DFT results

Compound; Functional; Remark; Result
MgS/Ge₁₋ₓSnₓ (x = 0.03125) heterojunction (substrate: GaAs(110)); HSE06+SOC; this method failed a lab check: barrier for electrons; electron barrier from the first layer into the second -0.577 eV
TeO₂ (101) grown on Ti (101̄0), which rearranged; r²SCAN+rVV10; "an idealized interface; this method failed its lab check"; "inverse interface capacitance with relaxed ions -2.1 m²/F; added equivalent oxide thickness with relaxed ions -0.7 Å"
crystalline Nb3Mo on amorphous Al2O3; r²SCAN with HSE06 band edges; "a learned potential made the glass; doubtful"; hole barrier 4.28 eV
ZrW₂ (111) grown on HgCdTe₂ (001) [zincblende (100)]; r²SCAN+rVV10; this method failed a lab check: work of separation; work of separation 2.36 J/m²
Pm-3m YMg(110) on P42/mnm TiO2(100); r²SCAN+rVV10; -; "shortest distance across 2.04 Å; interface dipole -1.68 eV"
Sn (110) grown on Bi₂In₄S₉ (001); r²SCAN+rVV10; -; "shortest distance across 2.62 Å; interface dipole -0.30 eV"
W(110) on PtSi(011) (MnP structure); r²SCAN+rVV10; -; "work of separation 3.79 J/m²; work of adhesion (at most twice the metal's surface energy) 3.79 J/m²; contact angle 92 degrees; spacing 1.89 Å"
a-LaSmO₃/GaN interface; r2SCAN; a learned potential made the glass; "insulator density 6.449 g/cm³; insulator's optical permittivity 4.057"
monoclinic tungsten trioxide-structured WO₃ (010)–Pt (001) interface; r²SCAN+rVV10; this method failed a lab check: a work of adhesion's change between two substrates; "work of separation 0.59 J/m²; work of adhesion (at most twice the metal's surface energy) 0.59 J/m²; contact angle 140 degrees"
MgTe₂O₅ (001)/Sr₃BiN (110) stack; r²SCAN+rVV10 with HSE06 band edges; -; "valence offset (film less substrate) -2.34 eV; conduction offset (film less substrate) 0.21 eV"
crystalline HfNb/a-HfO₂ stack, with 7 O/nm² at the interface; r²SCAN with HSE06 band edges; "a learned potential made the glass; doubtful"; hole barrier 4.258 eV
I4/mmm In(001) on Cmcm NbB(010); r²SCAN+rVV10; -; "work of separation 3.49 J/m²; shortest distance across 2.83 Å; contact potential -0.20 eV"
ZnTe (110) grown on TiPtGe (110); r²SCAN+rVV10; -; "work of separation 2.03 J/m²; shortest distance across 2.43 Å; interface dipole -0.28 eV"
Na (110) grown on Ba₃As₁₄ (010); r²SCAN+rVV10; -; "shortest distance across 2.86 Å; interface dipole -1.24 eV"
NiFe₂O₄ (100) [spinel (110)]/AlInAs₂ (112) [zincblende (110)] stack; r²SCAN+rVV10 with HSE06 band edges; -; "valence offset (film less substrate) -1.30 eV; conduction offset (film less substrate) -0.19 eV"
BeTe (110) covered by TaSi₂ (101̄0); r²SCAN+rVV10 with HSE06 band edges; this method failed a lab check: a barrier's change between two metals on one substrate; "electron barrier 1.34 eV; hole barrier 1.05 eV"
SrTiO₃ (100)/TaRuSb (100) stack; r²SCAN+rVV10 with HSE06 band edges; -; "valence offset (film less substrate) -2.71 eV; conduction offset (film less substrate) -0.62 eV"
rhombohedral MoS₂ (0001)/PbTe (100) stack; r²SCAN+rVV10 with HSE06 band edges; -; valence offset (film less substrate) -0.81 eV
1L MoSe₂ contacted by In (101); r²SCAN+rVV10 with HSE06 band edges; this method failed a lab check: a barrier's change between two contacts, against spectra; "electron barrier 0.356 eV; hole barrier 1.449 eV"
TiS on 3C-SiC (100); r²SCAN with HSE06 band edges; this method failed its lab check; "electron barrier 0.07 eV; hole barrier 2.15 eV"
Pnma SrY2O4(001) on P42/mnm MnF2(100); r²SCAN+rVV10 with HSE06 band edges; -; "valence offset (film less substrate) -0.30 eV; conduction offset (film less substrate) 0.19 eV"
Zr on Ga₂AsSb (001); r2SCAN; -; interface energy -1.74 J/m²
SrTiO₃ (100) grown on CuScO₂ (112̄0); r²SCAN+rVV10; -; "work of separation 1.64 J/m²; shortest distance across 1.93 Å; interface dipole 0.83 eV"
Ga (111) grown on cubic GeTe (110); r²SCAN+rVV10; -; "shortest distance across 2.66 Å; interface dipole -0.21 eV"
Au (111) grown on TiO₂ (110) (P4₂/mnm); r²SCAN+rVV10; this method failed a lab check: work of separation; work of separation 0.57 J/m²
GdTaO₄ (001) grown on Bi₂GeO₅ (100); r²SCAN+rVV10; -; "work of separation 1.94 J/m²; shortest distance across 2.17 Å; interface dipole 0.34 eV"
P-3m1 Sc2C(01-11) on P63mc AlN(10-10); r²SCAN+rVV10; -; "shortest distance across 2.09 Å; interface dipole -0.34 eV"
NiAs on AlN (101̄0); r²SCAN with HSE06 band edges; this method failed its lab check; "electron barrier 3.01 eV; hole barrier 2.60 eV"
a-Si₀.₉Al₀.₁O₁.₄₂N₀.₃₅/GaN interface; dielectric-dependent PBE0; a learned potential made the glass; calculated insulator gap 7.219 eV
SrₓCa₁₋ₓTiO₃ (x = 0.5)/La₀.₅Bi₀.₅Al₀.₅Sc₀.₅O₃ heterojunction (substrate: La₀.₅Bi₀.₅Al₀.₅Sc₀.₅O₃(001)); a dielectric-dependent hybrid+SOC; -; "hole barrier from the first layer into the second -0.541 eV; calculated first layer's gap 3.630 eV; calculated second layer's gap 3.711 eV"
NiMnSb (100) grown on SrPo (100); r²SCAN+rVV10; this method failed a lab check: work of separation; work of separation 1.10 J/m²
WTe2 on PtSSe; r²SCAN+rVV10; -; "binding energy 15.94 meV/Å²; spacing 3.694 Å; interface dipole -0.119 eV"